Simulation summary

r2SCAN+rVV10 on rescaled r2SCAN geometries predicts that an interstitial sulfur atom (S_i) in Ta (P42/mnm) (in equilibrium with H2S and H2 at 1 bar each, compound phases excluded) (remark: not checked against measurements; beyond the dilute limit, so only a formal value) has a log10 of the equilibrium concentration of dissolved S in atoms per host atom at 100 °C of 5.0, a log10 of the equilibrium concentration of dissolved S in atoms per host atom at 400 °C of 1.3 and a log10 of the equilibrium concentration of dissolved S in atoms per host atom at 800 °C of -0.3.
r2SCAN+rVV10 on rescaled r2SCAN geometries gives an interstitial sulfur atom (S_i) in Si2Ti (Fddd) (S on the Si site with the host atom pushed off it, p(S2) = 1 bar, assuming no compound formation) (remark: not checked against measurements; the lowest interstitial has a host atom off its site, which may take a high barrier to reach) a log10 of the equilibrium concentration of dissolved S in atoms per host atom at 800 °C of -11.4.
r2SCAN+rVV10 on rescaled r2SCAN geometries gives an interstitial sulfur atom (S_i) in IrSi (Pnma) (at 1 bar S2, assuming no compound formation) (remark: not checked against measurements) a log10 of the equilibrium concentration of dissolved S in atoms per host atom at 100 °C of -35.7, a log10 of the equilibrium concentration of dissolved S in atoms per host atom at 400 °C of -22.3 and a log10 of the equilibrium concentration of dissolved S in atoms per host atom at 800 °C of -16.0.
r²SCAN gives an interstitial sulfur atom (S_i) in Al3Ni2 (P-3m1) (S on the Ni site with the host atom pushed off it, p(S2) = 1 bar, assuming no compound formation) (remark: not checked against measurements; the lowest interstitial has a host atom off its site, which may take a high barrier to reach; in the undisturbed crystal it would dissolve less, bind to vacancies more strongly and perhaps move faster) a log10 of the equilibrium concentration of dissolved S in atoms per host atom at 100 °C of -14.8, a log10 of the equilibrium concentration of dissolved S in atoms per host atom at 400 °C of -10.2 and a log10 of the equilibrium concentration of dissolved S in atoms per host atom at 800 °C of -8.0.